Calculated properties

crystal & system & method & remark & segregation energy ΔE_seg from the energetically preferred site in bulk RuAl (negative = attractive) [eV] \\
\hline
O (interstitial) at a grain boundary in RuAl (CsCl prototype, asymmetric Σ75, (3 -4 0)/(2 -11 10), 52.2°) & site ranked 1 of 127 from the most stable by a learned potential, 0.75 solute atoms per nm² & DFT-PBEsol & not checked against measurements & -1.89 \\